{"formula": "Hf2N4SrZn", "sg": "Cmcm", "xc": "HSE06 + spin-orbit coupling", "undoped carriers of each sign (900 K) [per cm³]": 5e+15}
{"formula": "rocksalt BiSc", "sg": "Fm-3m", "xc": "HSE06 + spin-orbit coupling", "undoped carriers of each sign (300 K) [per cm³]": 8e+20, "undoped carriers of each sign (600 K) [per cm³]": 8.2e+20, "undoped carriers of each sign (900 K) [per cm³]": 8.5e+20}